ZnMn3Al8O16 (P-4m2) by r²SCAN+U → ρ_calc 4.26 g cm⁻³, E_hull (compound itself excluded from the hull) 2 meV per atom
TiNF (P4/nmm, no. 129) by r²SCAN+rVV10 → volume 11.4 Å³ per atom
LaGaSnO₅ (Pbam, no. 55), wavelength: 193, thickness: 1200, diameter: 40, bias: 3, gap: HSE06, bands: semilocal by AMSET (on r²SCAN's bands) → electron mobility in the photodiode 108.9 cm2/V·s, hole drift mobility in the photodiode 4.0 cm2/V·s
KIn₂PTe₂ (P-4m2, no. 115), temperature: 300 by r²SCAN+rVV10 → lattice thermal conductivity along the most conductive direction at 300 K (BTE, r2SCAN) 2.70 W m-1 K-1, r2SCAN-BTE orientationally averaged lattice thermal conductivity at 300 K in the isotopically pure limit 2.18 W m-1 K-1, fractional four-phonon contribution to the inverse lifetime of heat-carrying phonons at 300 K from Boltzmann transport theory at the r2SCAN level 15.8 %, MFP below which phonons contribute 50% of κ_lat at 300 K (r²SCAN, BTE) 15.3 nm, BTE-calculated LTC along the a axis at 300 K using r2SCAN 2.70 W m-1 K-1, b-axis lattice thermal conductivity at 300 K from the Boltzmann transport equation with r2SCAN 2.70 W m-1 K-1
Mg₅Cd₂Ga(101) surface (I4/mcm, no. 140) by r2SCAN meta-GGA → work function φ 3.84 eV
LaNiAsO₆ (P6₃22, no. 182) by r2SCAN meta-GGA → Debye-averaged speed of sound 3.71 km s⁻¹, maximum sound velocity over all directions 7.11 km s⁻¹, minimum sound velocity over all directions 2.89 km s⁻¹, longitudinal acoustic impedance of the polycrystalline aggregate 37.7 MRayl, Cahill minimum thermal conductivity κ_min at 300 K 1.17 W m-1 K-1
SiSeS (P3₂21, no. 154) by r2SCAN meta-GGA → ρ_calc 1.92 g cm⁻³, E_hull (compound itself excluded from the hull) 32 meV per atom, cohesive energy per atom 3.98 eV per atom [measured: SiSeS (phase not stated): density 2.67 g/cm³ (orthorhombic, shock-synthesised, X-ray density)]
SiC₂ (P4₃2₁2, no. 96) by r²SCANh → calculated E_gap 2.94 eV
WMoSe₃S (P3m1, no. 156), carriers: holes by full matrix elements in PBEsol, on HSE06's bands → hole mobility μ_h (full matrix elements) 820 cm2/V·s
CsInSb4 (C2/c) by r²SCAN+rVV10 → volume 40.2 Å³ per atom
V₄C₂P (Cmcm, no. 63), spin-orbit: if heavy by isotropic Eliashberg theory in r²SCAN → isotropic Eliashberg T_c (r2SCAN, SOC-corrected where applicable) 4.4 K
ZrSn₂O₆ (P4₂/mnm, no. 136), temperature: 300 by Boltzmann equation in r²SCAN → Tr(κ_L)/3 (r2SCAN, T = 300 K) 25.1 W m-1 K-1, 300 K lattice thermal conductivity (LTC) in the lowest-κ direction from r2SCAN Boltzmann transport calculations 22.77 W m-1 K-1, ratio of largest to smallest principal lattice thermal conductivity at 300 K from the phonon Boltzmann equation at the r²SCAN level 1.30, mean relative phonon linewidth at 300 K (BTE, r2SCAN) 1.14 %, off-diagonal fraction κ_OD/κ_L at 300 K (BTE, r2SCAN) 2.15 %